First-principles data

OH-terminated amorphous InGaZnO4 (6.9 OH nm⁻²), surface Zn atom (bonded to 3 O, and to O of the adsorbate; 1.0 Å below the adsorbate-free surface's top heavy atom) beside reacted CO2 (turned into CHO3 (with OH from the slab, on In and Zn)), θ = 0.86 nm⁻²; PBEsol ΔSCF on r2SCAN+rVV10 geometries (remark: its lab check passed, but had no case like this; one small patch, and a learned potential made the glass; the surface is metastable, as it has a lower form; its calibration, in a metal, may not carry over; other products may be lower); Zn 2p3/2 BE (vs. E_vac of the adsorbate-free surface, one-point calibration to experiment) 1026.61 eV